DFT results

Compound	Case	Theory	Intra-adsorbate Co–C bond length [Å]	Intra-adsorbate Co–H bond length [Å]	Intra-adsorbate C–H bond length [Å]	Maximum Co-N bond length within the adsorbate [Å]
Co(iPr-dad)2 adsorbed on Si-terminated CoSi2(111) precovered with 6.1 Co per nm²	1.49 nm² cell, iPr-dad: 1,4-diisopropyl-1,4-diazabutadiene	rev-vdW-DF2	2.08	1.67	1.19	1.95